When Li2CdSi (Fm-3m) is calculated with GGA-PBEsol, the energy of formation is -0.16 eV per atom.